Relaxed structures from a DFT study of the aqueous equilibrium [TiO(C3H2O4)(OH)2]²⁻ + C3H4O4 ⇌ [Ti(C3H2O4)2(OH)2]²⁻ + H2O; ligand, in any protonation state: malonate

They can include metastable forms and fragments. Learned potentials proposed many of the starting structures.

A dissolved species (6 C, 4 H, 9 O and 1 Ti atoms, charge -2, singlet), relaxed in B3LYP-D4 in a continuum of water:
20
pbc="F F F"
Ti -0.199 0.284 -0.24
O -1.611 -0.77 0.7
C -2.316 -0.562 1.767
O -3.132 -1.384 2.195
C -2.132 0.773 2.475
C -0.7 1.281 2.585
O 0.057 1.148 1.542
O -0.311 1.819 3.626
H -2.676 1.52 1.866
H -2.598 0.742 3.465
O 3.8 0.434 -1.383
C 2.595 0.17 -1.432
O 1.754 0.578 -0.534
C 2.033 -0.633 -2.598
C 0.978 -1.673 -2.247
O 0.081 -1.336 -1.373
O 0.979 -2.772 -2.809
H 2.848 -1.099 -3.162
H 1.534 0.098 -3.261
O -0.985 1.383 -1.182

A dissolved species (6 C, 6 H, 10 O and 1 Ti atoms, charge -2, singlet), relaxed in B3LYP-D4 in a continuum of water:
23
pbc="F F F"
Ti 0.24 -0.034 -1.421
O 1.076 -0.821 0.284
C 0.625 -1.589 1.211
O 1.283 -1.889 2.218
C -0.796 -2.12 1.057
C -1.216 -2.488 -0.356
O -0.885 -1.678 -1.312
O -1.875 -3.513 -0.562
H -0.954 -2.971 1.728
H -1.466 -1.304 1.381
O 1.28 1.622 -1.021
C 1.291 2.472 -0.043
O 2 3.484 -0.06
C 0.418 2.172 1.164
C -0.978 1.642 0.861
O -1.103 0.822 -0.122
O -1.932 1.992 1.572
H 0.354 3.056 1.808
H 0.933 1.376 1.732
O -0.746 0.601 -2.842
O 1.631 -0.719 -2.415
H -1.683 0.842 -2.799
H 2.503 -0.953 -2.063

A dissolved species (6 C, 4 H, 9 O and 1 Ti atoms, charge -2, singlet), relaxed in B3LYP-D4 in a continuum of water:
20
pbc="F F F"
Ti 0.205 -0.105 0.283
O -1.616 -0.866 0.594
C -2.125 -2.043 0.405
O -3.306 -2.305 0.653
C -1.191 -3.129 -0.112
C -0.228 -2.708 -1.215
O 0.352 -1.556 -1.084
O -0.006 -3.461 -2.167
H -1.768 -4.004 -0.428
H -0.562 -3.428 0.748
O -0.574 1.667 0.776
C -0.11 2.878 0.747
O -0.786 3.857 1.072
C 1.342 3.055 0.323
C 1.798 2.211 -0.861
O 1.398 0.978 -0.896
O 2.541 2.695 -1.719
H 1.554 4.113 0.135
H 1.956 2.731 1.184
O 1.126 -0.581 1.562

A dissolved species (6 C, 4 H, 9 O and 1 Ti atoms, charge -2, singlet), relaxed in B3LYP-D4 in a continuum of water:
20
pbc="F F F"
Ti -0.51 0.435 0.52
O -1.315 1.008 -1.212
C -0.909 1.727 -2.21
O -1.652 2.05 -3.142
C 0.558 2.134 -2.229
C 1.176 2.541 -0.898
O 0.818 1.877 0.154
O 2.01 3.451 -0.858
H 1.119 1.243 -2.566
H 0.717 2.925 -2.971
O 0.959 -0.537 1.457
C 1.063 -1.728 1.958
O 2.109 -2.148 2.461
C -0.185 -2.6 1.939
C -1.008 -2.558 0.659
O -1.179 -1.399 0.103
O -1.507 -3.592 0.207
H 0.074 -3.636 2.187
H -0.842 -2.213 2.74
O -1.498 1.021 1.702

A dissolved species (6 C, 6 H, 10 O and 1 Ti atoms, charge -2, singlet), relaxed in B3LYP-D4 in a continuum of water:
23
pbc="F F F"
Ti -0.696 -0.928 0.05
O -0.193 0.992 -0.507
C -0.605 2.151 -0.136
O -0.156 3.21 -0.6
C -1.726 2.199 0.897
C -1.605 1.199 2.036
O -1.288 -0.019 1.73
O -1.836 1.547 3.199
H -1.831 3.213 1.296
H -2.655 1.945 0.356
O 1.182 -0.932 0.865
C 2.369 -0.858 0.375
O 3.39 -0.881 1.077
C 2.5 -0.706 -1.136
C 1.517 -1.51 -1.97
O 0.282 -1.541 -1.579
O 1.896 -2.082 -2.998
H 2.299 0.357 -1.357
H 3.526 -0.927 -1.449
O -1.052 -2.579 0.782
O -2.267 -0.778 -0.902
H -0.64 -2.942 1.581
H -2.411 -0.132 -1.609

A dissolved species (6 C, 4 H, 9 O and 1 Ti atoms, charge -2, singlet), relaxed in B3LYP-D4 in a continuum of water:
20
pbc="F F F"
Ti -0.105 -0.301 -0.212
O -1.766 0.754 0.13
C -2.738 0.63 0.979
O -3.683 1.422 1.028
C -2.695 -0.573 1.913
C -1.33 -0.913 2.497
O -0.314 -0.861 1.695
O -1.227 -1.251 3.68
H -3.43 -0.452 2.716
H -2.996 -1.446 1.304
O 1.865 -0.467 0.072
C 2.896 -0.172 -0.656
O 4.055 -0.347 -0.269
C 2.628 0.375 -2.052
C 1.494 1.386 -2.165
O 0.409 1.134 -1.503
O 1.617 2.379 -2.889
H 3.548 0.792 -2.476
H 2.33 -0.493 -2.67
O -0.558 -1.597 -1.122

A dissolved species (6 C, 4 H, 9 O and 1 Ti atoms, charge -2, singlet), relaxed in B3LYP-D4 in a continuum of water:
20
pbc="F F F"
Ti -0.18 -0.718 -0.433
O -2.03 -0.307 0.191
C -2.871 0.652 -0.036
O -4.023 0.645 0.409
C -2.376 1.839 -0.851
C -1.477 1.521 -2.039
O -0.591 0.589 -1.882
O -1.585 2.165 -3.087
H -3.224 2.451 -1.176
H -1.765 2.45 -0.161
O 0.286 -1.02 1.484
C 1.404 -1.231 2.106
O 1.469 -1.351 3.332
C 2.658 -1.367 1.254
C 2.791 -0.386 0.097
O 1.722 -0.133 -0.592
O 3.887 0.112 -0.172
H 2.611 -2.374 0.798
H 3.551 -1.326 1.887
O -0.256 -2.211 -1.129

A dissolved species with 12 outer waters (6 C, 30 H, 22 O and 1 Ti atoms, charge -2, singlet), relaxed in B3LYP-D4 in a continuum of water:
59
pbc="F F F"
Ti 0.355 0.02 -0.265
O 1.142 -0.592 1.534
C 0.703 -1.331 2.481
O 1.419 -1.681 3.44
C -0.754 -1.762 2.443
C -1.312 -2.123 1.077
O -0.812 -1.543 0.04
O -2.244 -2.934 0.979
H -0.932 -2.584 3.146
H -1.345 -0.896 2.792
O 1.431 1.658 -0.035
C 1.599 2.51 0.919
O 2.574 3.274 0.943
C 0.586 2.541 2.052
C -0.815 2.056 1.727
O -0.954 1.066 0.938
O -1.8 2.614 2.264
H 0.558 3.545 2.491
H 0.978 1.858 2.828
O -0.667 0.503 -1.721
O 1.769 -0.805 -1.139
H -1.657 0.599 -1.612
H 2.644 -0.866 -0.657
O 4.513 1.941 -0.719
H 4.021 1.709 -1.537
H 3.871 2.457 -0.186
O 1.095 -3.171 -2.346
H 1.407 -2.338 -1.912
H 1.749 -3.353 -3.037
O 4.009 -0.952 2.848
H 3.091 -1.224 3.102
H 4.589 -1.633 3.221
O -1.198 -1.859 -3.245
H -0.429 -2.427 -3.007
H -0.973 -1 -2.829
O 0.532 2.288 -3.502
H 0.021 1.708 -2.894
H 1.442 1.936 -3.411
O -4.056 1.459 1.116
H -4.757 2.127 1.103
H -3.286 1.898 1.552
O 4.165 -0.739 0.081
H 4.36 0.21 -0.096
H 4.107 -0.818 1.062
O 2.979 0.992 -2.902
H 2.521 0.294 -2.377
H 3.45 0.519 -3.605
O -5.306 -4.027 -2.47
H -4.859 -4.858 -2.69
H -4.583 -3.433 -2.15
O -3.362 -2.31 -1.568
H -2.984 -2.598 -0.706
H -2.583 -2.245 -2.176
O -1.545 4.669 4.08
H -2.441 4.805 4.42
H -1.632 3.933 3.428
O -3.337 0.523 -1.41
H -3.593 0.843 -0.513
H -3.46 -0.453 -1.391

A dissolved species with 12 outer waters (6 C, 30 H, 22 O and 1 Ti atoms, charge -2, singlet), relaxed in B3LYP-D4 in a continuum of water:
59
pbc="F F F"
Ti 0.681 -0.047 -0.244
O 1.333 -1.13 1.379
C 0.783 -2.058 2.069
O 1.265 -2.471 3.14
C -0.529 -2.657 1.578
C -0.729 -2.704 0.077
O -0.252 -1.741 -0.631
O -1.363 -3.636 -0.445
H -0.674 -3.654 2.009
H -1.329 -2.006 1.975
O 1.517 1.539 0.611
C 1.378 2.166 1.728
O 2.101 3.129 2.029
C 0.328 1.683 2.713
C -0.946 1.111 2.117
O -0.868 0.44 1.039
O -2.034 1.287 2.712
H 0.096 2.481 3.427
H 0.8 0.86 3.28
O -0.325 0.798 -1.569
O 2.202 -0.337 -1.199
H -1.312 0.767 -1.473
H 3.103 0.074 -1.065
O 3.178 -0.749 4.164
H 2.507 -1.376 3.8
H 3.113 -0.852 5.125
O -0.448 -0.82 -3.863
H -0.365 -0.179 -3.121
H 0.361 -1.368 -3.771
O -2.616 -2.11 -2.671
H -2.231 -2.699 -1.994
H -1.833 -1.741 -3.147
O -3.025 0.37 -1.466
H -2.974 -0.55 -1.822
H -3.387 0.298 -0.549
O 4.268 3.257 0.336
H 5.021 3.513 0.89
H 3.49 3.244 0.948
O -2.236 2.641 5.101
H -3.132 2.449 5.412
H -2.158 2.155 4.246
O -4.019 0.224 1.107
H -4.818 0.755 1.238
H -3.343 0.616 1.715
O 0.222 -4.448 -2.741
H 0.818 -3.678 -2.854
H -0.377 -4.186 -2.016
O 1.892 -2.215 -3.167
H 2.678 -2.26 -3.73
H 2.103 -1.561 -2.454
O 4.59 0.791 -0.804
H 5.045 0.951 -1.645
H 4.484 1.688 -0.394
O 0.655 3.178 -2.507
H 0.485 3.175 -3.46
H 0.289 2.318 -2.187
O -4.354 2.114 -3.112
H -5.198 1.699 -3.342
H -3.909 1.462 -2.517
